r²SCAN+rVV10 run on trigonal WP2O8 (space group P-3m1) finished: enthalpy of formation = -2.25 eV/atom
r2SCAN meta-GGA run on Sr3Ca2Al9 (space group R-3m) finished: enthalpy of formation = -0.31 eV/atom
r²SCAN+rVV10 run on orthorhombic Sn2InMnSe5 (space group Cmc2_1) finished: enthalpy of formation = -0.56 eV/atom
r²SCAN+U run on RbPb2Co2F11 (space group Imm2) finished: enthalpy of formation = -2.44 eV/atom
r²SCAN+rVV10 run on Li3PoO3(OH) (space group P21/m) finished: enthalpy of formation = -1.68 eV/atom
r2SCAN meta-GGA run on orthorhombic ReCa2KN4 (space group Pmn2_1) finished: enthalpy of formation = -0.92 eV/atom
r2SCAN meta-GGA run on tetragonal Pd15Mg4Te (space group P4/mmm) finished: enthalpy of formation = -0.41 eV/atom
r²SCAN+rVV10 run on monoclinic C13H13ClN2O3 (space group P2_1) finished: enthalpy of formation = -0.28 eV/atom
r2SCAN meta-GGA run on orthorhombic AgCuSr2 (space group Amm2) finished: enthalpy of formation = -0.15 eV/atom
r2SCAN meta-GGA run on monoclinic Au9Pd3La (space group C2/m) finished: enthalpy of formation = -0.33 eV/atom
r2SCAN meta-GGA run on Hf2ZrTaCo8 (space group R3m) finished: enthalpy of formation = -0.20 eV/atom
r²SCAN+U run on triclinic Fe3Co5Ca2Sr6O24 (space group P1) finished: enthalpy of formation = -2.01 eV/atom